AgSc3N (space group P4/mbm, tetragonal) by r²SCAN => reflectance (λ = 450 nm) 38 %, reflectance (λ = 550 nm) 43 %, reflectance (λ = 633 nm) 42 %, reflectance (λ = 650 nm) 43 %
PdNiSi2 (space group Pmc21, orthorhombic) by r²SCAN => reflectance (λ = 450 nm) 49 %, reflectance (λ = 550 nm) 49 %, reflectance (λ = 633 nm) 48 %, reflectance (λ = 650 nm) 47 %
Rh3NiY4 (space group Pmmm, orthorhombic) by r²SCAN => reflectance (λ = 450 nm) 38 %, reflectance (λ = 550 nm) 42 %, reflectance (λ = 633 nm) 54 %, reflectance (λ = 650 nm) 56 %
Ru5VSc2B2 (space group P4/mbm, tetragonal) by r²SCAN => reflectance (λ = 450 nm) 55 %, reflectance (λ = 550 nm) 56 %, reflectance (λ = 633 nm) 56 %, reflectance (λ = 650 nm) 55 %
MnAuAl (space group P63/mmc) by r²SCAN => reflectance (λ = 450 nm) 56 %, reflectance (λ = 550 nm) 53 %, reflectance (λ = 633 nm) 52 %, reflectance (λ = 650 nm) 52 %
In2Zn3La2 (space group C2/m, monoclinic) by r²SCAN => reflectance (λ = 450 nm) 54 %, reflectance (λ = 550 nm) 59 %, reflectance (λ = 633 nm) 58 %, reflectance (λ = 650 nm) 57 %
ScCeSi (space group I4/mmm, tetragonal) by r²SCAN => reflectance (λ = 450 nm) 46 %, reflectance (λ = 550 nm) 46 %, reflectance (λ = 633 nm) 50 %, reflectance (λ = 650 nm) 50 %
Al4ZnRh (space group I41/amd, tetragonal) by r²SCAN => reflectance (λ = 450 nm) 45 %, reflectance (λ = 550 nm) 46 %, reflectance (λ = 633 nm) 69 %, reflectance (λ = 650 nm) 73 %
ZnNiGe (space group P4/nmm, tetragonal) by r²SCAN => reflectance (λ = 450 nm) 43 %, reflectance (λ = 550 nm) 49 %, reflectance (λ = 633 nm) 46 %, reflectance (λ = 650 nm) 47 %
PtNiCaGe2 (space group I-4m2, tetragonal) by r²SCAN => reflectance (λ = 450 nm) 44 %, reflectance (λ = 550 nm) 39 %, reflectance (λ = 633 nm) 49 %, reflectance (λ = 650 nm) 53 %
Y2GaS (space group Cmcm) by r²SCAN => reflectance (λ = 450 nm) 38 %, reflectance (λ = 550 nm) 40 %, reflectance (λ = 633 nm) 43 %, reflectance (λ = 650 nm) 44 %
Mg14GaBi (space group P-6m2) by r²SCAN => reflectance (λ = 450 nm) 86 %, reflectance (λ = 550 nm) 85 %, reflectance (λ = 633 nm) 85 %, reflectance (λ = 650 nm) 85 %
Sc2Y2O (space group P4/mmm, tetragonal) by r²SCAN => reflectance (λ = 450 nm) 47 %, reflectance (λ = 550 nm) 49 %, reflectance (λ = 633 nm) 45 %, reflectance (λ = 650 nm) 47 %
Sr3Zn11 (space group Immm) by r²SCAN => reflectance (λ = 450 nm) 68 %, reflectance (λ = 550 nm) 66 %, reflectance (λ = 633 nm) 68 %, reflectance (λ = 650 nm) 69 %
W4HfSc (space group F-43m, cubic) by r²SCAN => reflectance (λ = 450 nm) 63 %, reflectance (λ = 550 nm) 61 %, reflectance (λ = 633 nm) 58 %, reflectance (λ = 650 nm) 58 %
La2AsTe (space group R-3m, rhombohedral) by r2SCAN+rVV10 => reflectance (λ = 450 nm) 28 %, reflectance (λ = 550 nm) 28 %, reflectance (λ = 633 nm) 21 %, reflectance (λ = 650 nm) 20 %